First-principles data

[r2SCAN+U] CaFe2Ti2(PO4)6 in R3: averaged Ca self-IFC = 86 N/m, averaged Fe self-IFC = 282 N/m, averaged Ti self-IFC = 369 N/m, averaged P self-IFC = 913 N/m, averaged O self-IFC = 332 N/m
[r2SCAN+rVV10] Ag1 Ba3 S6 U1 in #167: net magnetic moment μ = 0.00 μB per atom
[r²SCAN] Al1 Ba2 Nd1 O5 in #4: dω/dP of the highest-frequency phonon = 9.9 cm-1/GPa, −d ln ω_max/d ln V = 0.87, minimum of −∂ln ω_i/∂ln V over modes with ω_i ≥ 50 cm-1 = -1.15, incompressibility = 66 GPa
[r2SCAN+U+rVV10] Br3 Cs1 V1 in #194: net magnetic moment μ = 0.00 μB per atom